Q: What does r²SCAN give for Ca3CoC4 (space group C2/m) (+0.5% biaxial strain in the (100) plane)?
A: The average volume per atom is 15.3 Å^3/atom.

Q: What does HSE12s give for TaFe2In (space group Fm-3m)?
A: The average volume per atom is 13.9 Å^3/atom.

Q: What does HSE06+D3(BJ) give for ZrSn2Se6 (space group P-3m1) (in the ZrPt2Se6 lattice) (remark: without LO-TO splitting)?
A: The maximum zone-center phonon frequency (no LO-TO splitting) is 287 cm^-1.

Q: What does r²SCAN give for Al3BN4 (space group P-43m)?
A: The lowest ω_opt(Γ) (< 0 if imaginary) is 350.2 cm^-1.

Q: What does vdW-DF-cx give for CrMo2Fe6Si3 (space group Immm)?
A: The calculated VBM–CBM gap is 0.00 eV.

Task: estimate the MACE-MPA-0 (machine-learned potential) result for ScZr3O (space group Pm-3m).
Answer: enthalpy of formation -1.12 eV atom⁻¹

Q: What does GGA-PBEsol give for NbRu2Al (space group Fm-3m)?
A: The electronic density of states near the Fermi level (within about 0.2 eV) is 0.082 states/eV per atom.

Q: What does r²SCAN+SOC give for SrPtZn2 (space group R3m)?
A: The enthalpy of formation is -0.60 eV atom⁻¹.

Q: What does optB88-vdW give for hafnium ditelluride (space group P6_3mc) ((0001) in-plane biaxial strain of +2%) (remark: without LO-TO splitting)?
A: The maximum zone-center phonon frequency (no LO-TO splitting) is 170 cm^-1.

Q: What does r²SCAN give for Pb3Sn3Se2Te4 (space group C2/m)?
A: The unit-cell parameter a is 19.62 Å, the lattice constant b is 4.470 Å, the lattice constant c is 9.010 Å, the mass density is 7.130 g/cm^3, the average nearest-neighbor distance ⟨d_NN⟩ is 3.083 Å and the conventional unit-cell parameter β is 103.9 degrees.

Task: estimate the M06-HF result for Sr2SnPbBr8 (space group C2/m).
Answer: calculated VBM–CBM gap 8.04 eV

Q: What does TPSS give for Ba4TeO3 (space group Pm-3m) (remark: doubtful: it includes the strain energy of another functional's geometry)?
A: The enthalpy of formation is -1.89 eV atom⁻¹.